Calculated properties

With B3LYP-D4/C-PCM, we obtain for the first transition state in the aqueous cleavage of the Si-F bond of Si(OH)2F-F by OH⁻ (3 further explicit waters, etchant at 1 mol/L, associative path; at this point: Si-O forms and H transfer) a Si-F distance (bond to the leaving group) of 1.647 Å, a magnitude of the imaginary frequency of 114 cm-1, a Si-O distance (forming bond) of 2.296 Å and an angle between the forming bond and the bond to the leaving group of 172 degrees. Calculations on gaseous SiF2Br2⁻ (doublet, anion of: dibromodifluorosilane) with ωB97X-D3(BJ) yield a Si-F distance (center to ligand) of 1.621 Å, a Si-Br distance (center to ligand) of 2.439 Å, a Br-Si-Br angle of 158 degrees, a Br-Si-F angle of 97 degrees and a F-Si-F angle of 103 degrees. Calculations on gaseous SiF3(OCH2CF3) with PBE0-D3(BJ) yield a Si-F distance (centre to ligand) of 1.565 Å, a Si-O distance (centre to ligand) of 1.606 Å, an intrinsic atomic orbital charge on the central Si of 2.08 e and a Bader charge on the central Si of 3.33 e. Calculations on gaseous SiF2(NMe2)⁺ (singlet, cation of: (dimethylamido)difluorosilicon) with ωB97X-D3(BJ) yield a Si-F distance (center to ligand) of 1.542 Å, a Si-N distance of 1.615 Å, a F-Si-F angle of 115 degrees and a F-Si-N angle of 122 degrees. With ωB97X-D3(BJ), we obtain for an intermediate complex in the ligand exchange IrF6 + SiCl4 → IrClF5 + SiCl3F in the gas phase (quartet, whose only reacting bonds are the old Ir-F and the new Si-F) a Si-F distance (bond that the reaction forms) of 1.65 Å and a Si-F Mayer bond order (bond that the reaction forms) of 0.86. With B3LYP-D4/C-PCM, we obtain for the second transition state in the aqueous cleavage of the Si-F bond of SiH(SiH3)2-F (a cluster model of silicon after a halogen's etch) by acid hydrolysis with H3O⁺ (3 further explicit waters, etchant at 1 mol/L, associative path; at this point: Si-F breaks and 2 H transfers) a Si-F distance (bond to the leaving group) of 2.307 Å and a magnitude of the imaginary frequency of 156 cm-1. Calculations on gaseous SiF2Cl⁻ (singlet, anion of: chlorodifluorosilyl radical) with ωB97X-D3(BJ) yield a Si-F distance (center to ligand) of 1.663 Å, a Si-Cl distance of 2.248 Å, a Cl-Si-F angle of 96 degrees and a F-Si-F angle of 97 degrees. Calculations on the product complex of the vapor-phase ligand redistribution TiF4 + SiH(CH3)3 → TiHF3 + SiF(CH3)3 (singlet) with ωB97X-D3(BJ) yield a Si-F distance (bond that the reaction forms) of 1.67 Å and a Si-F Mayer bond order (bond that the reaction forms) of 0.81. With B3LYP-D4/C-PCM, we obtain for the first transition state in the aqueous cleavage of the Si-F bond of Si(OSiH3)3-F (a cluster model of fluorinated SiO2) by water (helped by H3PO4) (3 further explicit waters, etchant at 1 mol/L, associative path; at this point: Si-O forms) a Si-F distance (bond to the leaving group) of 1.661 Å, a magnitude of the imaginary frequency of 86 cm-1, a Si-O distance (forming bond) of 2.221 Å and an angle between the forming bond and the bond to the leaving group of 178 degrees. Calculations on the product complex of the gas-phase ligand exchange IrF6 + SiH3N(CH3)2 → Ir(N(CH3)2)F5 + SiH3F (quartet) with ωB97X-D3(BJ) yield a Si-F distance (bond that the reaction forms) of 1.62 Å and a Si-F Mayer bond order (bond that the reaction forms) of 0.98. With ωB97X-D3(BJ), we obtain for gaseous SiFClI2⁺ (doublet, cation of: chlorofluorodiiodosilane) a Si-F distance of 1.561 Å, a Si-Cl distance of 1.969 Å, a Si-I distance (center to ligand) of 2.418 Å, a Cl-Si-F angle of 114 degrees, a Cl-Si-I angle of 116 degrees and a F-Si-I angle of 112 degrees. Calculations on gaseous SiF2(NHMe)⁺ (singlet, cation of: difluoro(methylamido)silicon) with ωB97X-D3(BJ) yield a Si-F distance (center to ligand) of 1.539 Å, a Si-N distance of 1.616 Å, a F-Si-F angle of 116 degrees and a F-Si-N angle of 122 degrees. Calculations on the gas-phase formation of SiF3CH3 and Al(CH3)2F from SiF4 and Al(CH3)3 via ligand exchange with ωB97X-D3(BJ) yield a Si-F distance (reacting bond in the first reactant) of 1.57 Å, a Si-F Mayer bond order (reacting bond in the first reactant) of 1.20, a Hirshfeld charge on the Si in the first reactant of 0.69 e, a Al-C distance (reacting bond in the second reactant) of 1.96 Å, a Al-C Mayer bond order (reacting bond in the second reactant) of 1.05 and a Hirshfeld charge on the Al in the second reactant of 0.59 e. Calculations on the gas-phase TS connecting the reactants WF6 and Si(CH3)(OSiH3)3 with the products W(CH3)F5 and SiF(OSiH3)3 (singlet path; second reactant: a molecular model of a methyl; surface modeled: a low-k organosilicate) with ωB97X-D3(BJ) yield a Si-F distance (forming bond) of 1.88 Å and a Si-F Mayer bond order (forming bond) of 0.52. With ωB97X-D3(BJ), we obtain for the pre-reactive complex for gas-phase ligand exchange between GaF3 and SiH3N(CH3)2 to give Ga(N(CH3)2)F2 and SiH3F (singlet) a Si-F distance (bond that the reaction forms) of 3.06 Å and a Si-F Mayer bond order (bond that the reaction forms) of 0.04. Calculations on aqueous-phase SiF3-F (before any attack on the bond shown by the dash) with B3LYP-D4/C-PCM yield a Si-F distance (bond to the leaving group) of 1.571 Å.